Crystal  System  Method  Remark  Ground-state partial charge on N from Bader analysis [e]  q_Bader(N) with the core hole (hole charge included) [e]
amorphous Si3N4 bearing 4.3 NH2 groups and 4.3 NH groups per square nanometer  surface N atom (bonded to 2 H and 2 Si; donating an H bond to O; 1.0 Å below the adsorbate-free surface's top heavy atom) beside reacted hexafluoroacetylacetone (enol) (split into C5HF6O2 (with no bond to the surface) and H (on N)), coverage 0.86 × 10¹⁴ cm⁻²  r2SCAN on r2SCAN+rVV10 geometries  one small patch, and a learned potential made the glass; the surface is metastable, as it has a lower form; other products may be lower  -1.78  -1.57